{"compound": "In monomer on bare MgO(100)", "method": "r²SCAN+rVV10", "distance to the nearest O atom (at its lowest site) [Å]": 2.39, "height above the clean surface's outermost atom (at its lowest site) [Å]": 2.48, "Bader charge (at its lowest site) [e]": -0.04, "magnitude of its Hirshfeld spin moment (at its lowest site) [μB]": 0.65}
{"compound": "pristine GaN(10-10)", "system": "F atom (bonded to 2 Ga of the surface) of reacted NF3 (split into N2 (with N from the slab, on Ga) and 3 × F (on Ga)), coverage 1.01 per nm²", "method": "r²SCAN on r²SCAN+rVV10 geometries", "remark": "other products may be lower", "Bader charge of F (ground state) [e]": -0.77, "Bader charge of F (with the core hole, counting its charge) [e]": -0.04, "adsorbate's gain of Bader electrons with the core hole (which overstates the charge transfer)": 0.30}